[PBEsol] MgY3Pd4 (#123), neutral palladium-on-magnesium antisite, cell size N_atoms = 32: density of states within about 0.4 eV of the Fermi level = 0.512 states/eV per atom
[LDA] LaCu4Al8 (#12), zinc substitutional on aluminum (14-fold site), 1/16 substitution: density of states within about 0.4 eV of the Fermi level = 0.281 states/eV per atom
[HSEsol] Ti3ZnN (#221): density of states within about 0.4 eV of the Fermi level = 0.480 states/eV per atom
[r2SCAN] LaPdGa2Al4 (P4/mmm) (remark: doubtful): density of states within about 0.4 eV of the Fermi level = 0.211 states/eV per atom